Simulation summary

| crystal | symmetry | system | theory | remark | result |
|---|---|---|---|---|---|
| Ir$_{2}$MgGa | Fm-3m | - | rSCAN | - | mean density of states in a window of roughly ±0.2 eV centred on E$_{F}$ 0.245 states/eV per atom; average Fermi velocity 10.30 10⁵ m/s |
| SiGe$_{4}$C | P3m1 | at 4.5 GPa | AM05+SOC | - | mean density of states in a window of roughly ±0.2 eV centred on E$_{F}$ 0.091 states/eV per atom |
| Y$_{3}$RhZn$_{2}$ | P4/mmm | - | LDA | - | mean density of states in a window of roughly ±0.2 eV centred on E$_{F}$ 0.735 states/eV per atom |
| Zr$_{3}$Pd | Pm-3n | - | PBEsol | - | mean density of states in a window of roughly ±0.2 eV centred on E$_{F}$ 1.227 states/eV per atom; G$_{VRH}$ 29.32 GPa; Hill Young's modulus E$_{H}$ 81.61 GPa; c$_{11}$ 207.1 GPa; c$_{12}$ 84.41 GPa; c$_{44}$ 17.00 GPa |
| BaLa$_{2}$InN | P4/mmm | - | HSE06 | - | mean density of states in a window of roughly ±0.2 eV centred on E$_{F}$ 0.469 states/eV per atom; G$_{VRH}$ 34.75 GPa; Hill Young's modulus E$_{H}$ 86.11 GPa; c$_{11}$ 102.7 GPa; c$_{12}$ 47.69 GPa; c$_{13}$ 23.51 GPa |
| MgRuGa | Pmmm | - | PBEsol | - | mean density of states in a window of roughly ±0.2 eV centred on E$_{F}$ 0.609 states/eV per atom; average Fermi velocity 4.422 10⁵ m/s; G$_{VRH}$ 52.75 GPa; Hill Young's modulus E$_{H}$ 136.1 GPa; polycrystalline Poisson's ratio ν (Hill average) 0.290; polycrystalline P-wave velocity 5.444 km s⁻¹ |
| Sc$_{2}$InN | P6$_{3}$/mmc | on the lattice of Y2InN | PBEsol | - | mean density of states in a window of roughly ±0.2 eV centred on E$_{F}$ 0.696 states/eV per atom |
| BaPd$_{2}$Si | R-3m | on the lattice of BaPd2Ga | r2SCAN | - | mean density of states in a window of roughly ±0.2 eV centred on E$_{F}$ 0.567 states/eV per atom; average Fermi velocity 5.863 10⁵ m/s; directionally averaged bare plasma frequency 5.715 eV; ħω_p,ab 6.917 eV; mean ρ$_{0}$ × λ over crystal directions 12.00 10⁻¹⁶ Ω m²; ρ$_{0λ}$ within the basal plane 8.248 10⁻¹⁶ Ω m² |
| HfTi2Ga | Pmmm | - | HSE06 | - | mean density of states in a window of roughly ±0.2 eV centred on E$_{F}$ 0.932 states/eV per atom; average Fermi velocity 2.994 10⁵ m/s; G$_{VRH}$ 44.95 GPa; Hill Young's modulus E$_{H}$ 119.5 GPa; polycrystalline Poisson's ratio ν (Hill average) 0.330; polycrystalline P-wave velocity 4.676 km s⁻¹ |
| VS$_{2}$ | R-3m | on the lattice of TaS2 | TM | - | mean density of states in a window of roughly ±0.2 eV centred on E$_{F}$ 0.432 states/eV per atom; average Fermi velocity 1.157 10⁵ m/s; spin polarization around the Fermi energy 96.09 %; largest local spin magnetic moment μ$_{spin}$ 1.140 Bohr magnetons |
| NiCo$_{2}$Al$_{3}$ | P4/mmm | - | PBEsol | - | mean density of states in a window of roughly ±0.2 eV centred on E$_{F}$ 0.581 states/eV per atom |
| Sc$_{6}$SiGeC$_{2}$ | Fm-3m | +1.6% biaxial strain in the (001) plane | SCAN | - | mean density of states in a window of roughly ±0.2 eV centred on E$_{F}$ 0.468 states/eV per atom |
| PdAg7 | Fm-3m | - | TPSS | - | mean density of states in a window of roughly ±0.2 eV centred on E$_{F}$ 0.243 states/eV per atom |
| Y$_{3}$Pt$_{2}$NiGa$_{3}$ | P-62m | - | HSE06 | doubtful | mean density of states in a window of roughly ±0.2 eV centred on E$_{F}$ 0.561 states/eV per atom |
| Zr$_{6}$PtCu | Pm-3 | - | HISS | - | mean density of states in a window of roughly ±0.2 eV centred on E$_{F}$ 0.515 states/eV per atom |
| Ti$_{3}$Zr | Pmm2 | - | PBEsol | - | mean density of states in a window of roughly ±0.2 eV centred on E$_{F}$ 1.181 states/eV per atom; average Fermi velocity 2.293 10⁵ m/s; directionally averaged bare plasma frequency 3.625 eV; mean ρ$_{0}$ × λ over crystal directions 12.82 10⁻¹⁶ Ω m² |